| formula | symmetry | system | experiment | theory | remark | result |
|---|---|---|---|---|---|---|
| LaPtAl2 | Cmcm | - | - | r2SCAN | - | field gradient Vzz (Pt) 8.50 ×10²¹ V/m²; field gradient's asymmetry (Pt) 0.91 |
| As₂TeSe₂ | C2/m | F-on-Te substitution, in the growth environment that most promotes this defect | - | r2SCAN+rVV10 with HSE06 band edges | - | formation energy with Fermi level at valence band top (charge +1) 0.56 eV; formation energy with Fermi level at valence band top (charge 0) 1.36 eV; formation energy with Fermi level at valence band top (charge -1) 1.94 eV |
| Y₂IrAl | P2₁/m | - | - | r2SCAN | - | field gradient Vzz (Ir) -34.0 ×10²¹ V/m²; field gradient's asymmetry (Ir) 0.40; quadrupole coupling size (Ir) 671 MHz; highest NQR line (Ir) 344 MHz |
| Pd₃AuIn | Cmcm | Mössbauer hyperfine parameters of 197Au | - | r2SCAN | - | quadrupole splitting (Au) -1.48 mm/s; field gradient Vzz (Au) -13.7 ×10²¹ V/m²; field gradient's asymmetry (Au) 0.29 |
| B3 AlSb | - | - | bulk modulus = 58.1 GPa | revTPSS | - | bulk modulus 54 GPa |
| MgCr₂Pd₉ | P4/mmm | - | - | r2SCAN + spin-orbit coupling | - | orbital moments (spins along c, Cr) 0.017 μB; orbital moments (spins along a, Cr) 0.017 μB |
| La₂Ni₃AuSi₄ | P-4m2 | Mössbauer hyperfine parameters of 197Au | - | r2SCAN | - | quadrupole splitting (Au) -0.82 mm/s; field gradient Vzz (Au) -7.70 ×10²¹ V/m²; field gradient's asymmetry (Au) 0.00 |
| NbOF3 | Cmcm | - | - | r2SCAN+rVV10 | - | rms displacement at 298 K (Nb, a) 0.094 Å; rms displacement at 298 K (Nb, b) 0.063 Å; rms displacement at 298 K (Nb, c) 0.064 Å; rms displacement at 298 K (O, a) 0.120 Å; rms displacement at 298 K (O, b) 0.092 Å; rms displacement at 298 K (O, c) 0.083 Å |
| Mg2CoH5 | P4/nmm | - | - | r2SCAN | - | hole polaron mass 3.8 m_e |
| orthorhombic SrBi₂Ta₂O₉ (100) with an orthorhombic Bi₂SiO₅ (100) overlayer | - | - | - | r2SCAN+rVV10 with HSE06 band edges | this method missed its lab check | conduction offset (film less substrate) 0.10 eV |
| Mn₅P | Cmmm | - | - | r2SCAN + spin-orbit coupling | - | magnetic anisotropy constant 0.087 MJ/m³; magnetic anisotropy energy 0.0087 meV per magnetic atom |
| MgPtIn₄ | I4/mcm | - | - | r2SCAN | - | field gradient Vzz (Pt) 3.42 ×10²¹ V/m²; field gradient's asymmetry (Pt) 0.00 |
| MgSb₄Te₇ | P-3m1 | - | - | r2SCAN+rVV10 and r2SCAN | - | electron polaron mass 0.19 m_e |
| Hf₇TiO₁₆ | P1 | F-on-O substitution, lattice site 1a (0.35 0.71 0.39), growth environment most favourable for its incorporation | - | r2SCAN with HSE06 band edges | further charges may be stable | formation energy with Fermi level at valence band top (charge 0) 0.58 eV |
| bowieite (Rh₂S₃) | - | - | - | r2SCAN + spin-orbit coupling | The undoped crystal's own electrons and holes change the coefficient by 10 μV/K or more up to 10¹⁹ per cm³ at 600 K and up to 10²⁰ at 900 K, and the second set's often at heavier doping and lower temperature too. Those values hang on the gap, and on giving electrons and holes the same relaxation time. r2SCAN usually makes a gap too narrow | undoped Seebeck coefficient (b, 900 K) -10 μV/K |
| SrCa₂O₃ | P-3m1 | N-on-O substitution, 1b site (0, 0, 0.5) | - | r2SCAN with HSE06 band edges | - | zero phonon line (hole capture at charge -1) 2.50 eV; relaxation energy (hole capture at charge -1) 0.96 eV; mean phonon energy (hole capture at charge -1) 51 meV; emission peak if radiative (hole capture at charge -1) 1.54 eV |